Calculated properties

- BaAg₂GeSe₄ (space group I222, #23): r²SCAN+rVV10 with independent particles and HSE06's gap, where absorption reaches 1 per μm (remark: 1.32 eV above the gap) absorption onset (α = 1 μm⁻¹) 2.24 eV
- CsCuTiSe₃ (space group Cmc2₁, #36), gap: own, wavelength: 589, thickness: 500: r²SCAN+rVV10 with independent particles and r²SCAN+rVV10's gap, where absorption reaches 1 per μm (remark: by direct transitions alone, 0.10 eV above the indirect gap) absorption onset (α = 1 μm⁻¹) 0.63 eV